Calculated properties

gaseous SeCl(NEt2), name: chloro(diethylamido)selenium / binary-encounter-Bethe (BEB) theory on Hartree-Fock orbitals with an ωB97M-V threshold (remark: this method missed its lab check) / peak electron-impact TICS: 19.6 Å²
gaseous GeClBr2, name: dibromochlorogermyl radical / binary-encounter-Bethe (BEB) theory on Hartree-Fock orbitals with an ωB97M-V threshold (remark: this method missed its lab check) / peak electron-impact TICS: 13.7 Å²
gaseous [CuCl]2, name: copper monochloride dimer / binary-encounter-Bethe (BEB) theory on G0W0 levels//ωB97X-D3(BJ) (remark: not checked against measurements) / peak electron-impact TICS: 13.5 Å² / electron kinetic energy at the ionisation cross-section peak (E_peak): 106 eV
gaseous InH2(NiPr2), name: (diisopropylamido)dihydridoindium / binary-encounter-Bethe (BEB) theory on G0W0 levels//ωB97X-D3(BJ) (remark: this method missed its lab check) / peak electron-impact TICS: 25.7 Å²
gaseous MoF4(OH), name: tetrafluoro(hydroxo)molybdenum / binary-encounter-Bethe (BEB) theory on G0W0 levels//ωB97X-D3(BJ) (remark: not checked against measurements) / peak electron-impact TICS: 10.8 Å² / electron kinetic energy at the ionisation cross-section peak (E_peak): 110 eV
gaseous ZrCpF2, name: (cyclopentadienyl)difluorozirconium / binary-encounter-Bethe (BEB) theory on G0W0 levels//ωB97X-D3(BJ) (remark: not checked against measurements) / peak electron-impact TICS: 18.2 Å² / electron kinetic energy at the ionisation cross-section peak (E_peak): 82 eV
gaseous AlCl3(py), name: trichloro(pyridine)aluminium / binary-encounter-Bethe (BEB) theory on Hartree-Fock orbitals with an ωB97M-V threshold (remark: this method missed its lab check) / peak electron-impact TICS: 22.8 Å²
gaseous SnMe(SiH3), name: methyl(silyl)tin / binary-encounter-Bethe (BEB) theory on G0W0 levels//ωB97X-D3(BJ) (remark: this method missed its lab check) / peak electron-impact TICS: 13.4 Å²
gaseous CH2FCHF, name: 1,2-difluoroethyl radical / binary-encounter-Bethe (BEB) theory on G0W0 levels//ωB97X-D3(BJ) (remark: this method missed its lab check) / peak electron-impact TICS: 7.03 Å²
gaseous GeH3(OiPr), name: isopropoxygermane / binary-encounter-Bethe (BEB) theory on Hartree-Fock orbitals with an ωB97M-V threshold (remark: this method missed its lab check) / peak electron-impact TICS: 13.6 Å²
gaseous Ti(NH2), name: amidotitanium / binary-encounter-Bethe (BEB) theory on G0W0 levels//ωB97X-D3(BJ) (remark: not checked against measurements) / peak electron-impact TICS: 8.58 Å² / electron kinetic energy at the ionisation cross-section peak (E_peak): 64 eV
gaseous SBr, name: sulfur monobromide / binary-encounter-Bethe (BEB) theory on G0W0 levels//ωB97X-D3(BJ) (remark: this method missed its lab check) / peak electron-impact TICS: 8.07 Å²